Simulation summary

## Sn₃PbO₈ in Pm, (001) in-plane biaxial strain of +2%
DFT-r2SCAN results
remark: doubtful: two programs disagree under PBEsol
maximum first-shell bond length around tin: 2.264 Å

## PbSnS₂ in Amm2, (001) in-plane biaxial strain of +2%
r2SCAN+rVV10 results
maximum first-shell bond length around tin: 2.517 Å
strain along the (001) plane normal: -0.849 %

## SnPtS2Te2 in Imm2, +2% uniaxial strain along [010]
DFT-r2SCAN results
maximum first-shell bond length around tin: 2.938 Å
avg. transverse strain εT: -0.504 %

## La₃LuCo₄Sn₂ in Amm2, external pressure of 1.5 GPa
DFT-PBEsol results
maximum first-shell bond length around tin: 3.335 Å
dilatation ΔV/V: -1.768 %

## Ag₄Zn₂SnSiO₈ in P1, (100) in-plane biaxial strain of -2.4%
DFT-HSE06 results
maximum first-shell bond length around tin: 1.948 Å
strain along the (100) plane normal: 2.823 %

## ordered SnS₀.₂₅Se₀.₇₅ in C2/m, under uniaxial strain of -2.4% in the [001] direction
DFT-r2SCAN results
maximum first-shell bond length around tin: 3.007 Å
avg. transverse strain εT: 0.790 %

## Hf2SnO in Fdd2, at 8 GPa
DFT-r2SCAN results
maximum first-shell bond length around tin: 3.272 Å
dilatation ΔV/V: -5.172 %

## VSn2PtS8 in P2/m, -3.6% uniaxial strain along [100]
rev-vdW-DF2 results
maximum first-shell bond length around tin: 2.563 Å
avg. transverse strain εT: 1.351 %

## PdSn₄ in Ccce, (001) in-plane biaxial strain of +3%
DFT-r2SCAN results
maximum first-shell bond length around tin: 2.844 Å
strain along the (001) plane normal: -3.463 %

## α-SnS in Pnma
DFT-r2SCAN results
maximum first-shell bond length around tin: 2.644 Å